{"compound": "HfSnSe₃", "space_group": "Pnma, no. 62", "system": "(001) facet", "method": "DFT-r2SCAN", "IP [eV]": 5.38}
{"compound": "calcium ferrite-type MgAl₂O₄", "system": "(001) facet", "method": "DFT-r2SCAN", "IP [eV]": 7.25}
{"compound": "Al₂O₃", "space_group": "C2/m, no. 12", "system": "(001) facet", "method": "DFT-r2SCAN", "IP [eV]": 7.83}
{"compound": "Pr₂B₄O₈ICl", "space_group": "P-1, no. 2", "system": "(001) facet", "method": "r2SCAN+rVV10", "remark": "4f levels left out", "IP [eV]": 7.12}
{"compound": "Al₂AsP", "space_group": "P-4m2, no. 115", "system": "(112) facet", "method": "DFT-r2SCAN", "IP [eV]": 5.76}
{"compound": "BaAgAs", "space_group": "P-6m2, no. 187", "system": "(11-22) facet", "method": "DFT-r2SCAN", "IP [eV]": 3.25}
{"compound": "HBO₂", "space_group": "Pca2₁, no. 29", "system": "(210) facet", "method": "DFT-r2SCAN", "IP [eV]": 8.54}
{"compound": "NdFeO3", "space_group": "R-3c", "system": "(10-14) surface", "method": "r2SCAN+U", "remark": "4f levels left out", "IP [eV]": 5.91}